DFT results

Crystal	Symmetry	Case	Theory	Remark	Formation energy [eV/atom]
Ca₂LaIn₉	I4/mmm	I4/mmm ordering, 56% unlike pairs	HSE06 hybrid DFT	doubtful: it includes the strain energy of another functional's geometry	-0.42
rhombohedral lanthanum gallate	-	-	DFT (PBEsol)	-	-2.81
TaV6	I4/mmm	-	HSE06 hybrid DFT	-	0.01
Al₃S₄	P-43m	-	DFT (PBEsol)	-	-0.87
La2Si2O7	C2/m	-	DFT (PBEsol)	-	-3.18
YInOSe2	P4/nmm	-	LAK	doubtful: it includes the strain energy of another functional's geometry	-1.99
Hf₃IrAu₂Al₃	P-62m	-	PET-OMat-S (machine-learned potential)	-	-0.75
CaScZn₂Ge₂	P-3m1	-	r2SCAN-L	doubtful: it includes the strain energy of another functional's geometry	-0.54
Mn2P2O7	P21/c	-	r2SCAN meta-GGA	-	-2.40
Pb₃STe₂	P-3m1	-	r2SCAN+rVV10	-	-0.56
Sc₂Mn₂CSi₂	C2/m	FM spin arrangement	rMS-RPBEl	doubtful: it includes the strain energy of another functional's geometry	-0.58
UPdSb₂	P4/nmm	-	DFT (PBEsol)	-	-0.40
Al₂SSe₂	Cc	-	optB88-vdW	-	-1.10
MnCo₅Ga₆	Immm	-	r2SCAN meta-GGA	doubtful	-0.17
V₇Ga₂O₆	C2/m	-	HSE06 hybrid DFT	doubtful: it includes the strain energy of another functional's geometry	-1.60
Mg₂SnGe₂O₈	C2/m	-	DFT (PBEsol)	-	-2.08